Computed values

- tetragonal ordered Al0.2Sc0.8N (#87), carbon at the nitrogen position (C_N) (next to 2 Al and 4 Sc), site fraction 1/15: DFT (PBEsol) substitution energy 4.06 eV
- MgCdCr4Se8 (F-43m): DFT (PBE) (remark: doubtful: it includes the strain energy of another functional's geometry) energy of mixing from CdCr2Se4 and MgCr2Se4 in the Fd-3m structure 0.181 meV/atom
- monoclinic Ta2YLaO8 (#8): DFT (PBEsol) volume 15.7 Å³ per atom
- Zn3SO2 (Cmc21), (110) surface, 10.4 Å film: DFT (PBE) ionization energy 6.36 eV
- monoclinic Sn3S4Se2 (#12), 2D slab, thickness of 2 layers: DFT (PBE) electron affinity 5.22 eV
- chalcopyrite GaCuSe2 (#122), (110) facet, 5.9-Å-thick slab: DFT (PBEsol) mean distance to the nearest neighbour 2.360 Å, distance between the film's outermost nuclei 4.543 Å, shortest distance between two atoms 2.328 Å
- orthorhombic PdTiSi2 (#31), (100) facet, 9.8-Å-thick slab: PET-OMAD-S (machine-learned potential) surface energy 1.38 J/m²
- orthorhombic SnVNb2O8 (#44): r2SCAN meta-GGA (remark: doubtful: the cell and its end members may not have kept one structure) energy of mixing from VSn3O8 and Nb3VO8 in the Immm structure 0.696 meV/atom